Calculated properties

We ran r2SCAN+SOC on a P atom occupying a S lattice site (P<sub>S</sub>) in Pb<sub>7</sub>S<sub>2</sub>Se<sub>5</sub> (C2/m, #12) (1 out of 6) (remark: doubtful: it includes the strain energy of another functional's geometry) and found that its ΔE<sub>sub</sub> is 1.79 eV.
When a Ca atom occupying a Ni lattice site (Ca<sub>Ni</sub>) in L12 SnNi<sub>3</sub> (dopant: Ca, 16.7%) is calculated with TM, the electronic density of states near the Fermi level (within about 0.4 eV) is 0.793 states/eV per atom.